Simulation summary

the reaction Al(CH3)2* → Al(CH3)* + CH3* on the Al/Rh termination of RhAl(110) precovered by C at 8.9 per nm² (surface cell area 1.01 nm²) was studied in RPBE//rev-vdW-DF2 (remark: the surface itself rearranges; the layer rearranges into a lower form than its reference; the layer has a lower arrangement that the search missed; counts from the reactant's rearranged layer; the top may be too high, as its layer is in a higher form than the reactant's; may include a further rebuilding of the surface; the layer is metastable; no saddle, and the path may rise further), where its energy barrier of the proposed pathway from the adsorbed reactant equals 0.21 eV and its maximum energy along the proposed path relative to the separately adsorbed products equals 0.90 eV. Within RPBE//rev-vdW-DF2, the reaction Ti(CH3)Cl3* → Ti(CH3)Cl2* + Cl* on Al-terminated γ-TiAl(110) precovered with 6.6 C2H5 per nm² (1.37 nm² cell) (remark: the surface itself rearranges; an adsorbed state may be short-lived; the barrier may be far too high, as the path may not begin at the reactant's lowest pose; the layer rearranges into a higher form than its reference, and a lower one may exist; may include a further rebuilding of the surface; the barrier may be far too high, as the top wasn't joined to the reactant; no saddle, as the path falls straight to the products; the reactant is unbound in this method, so this means little) is found to have an energy barrier of the proposed pathway from the adsorbed reactant of 3.57 eV.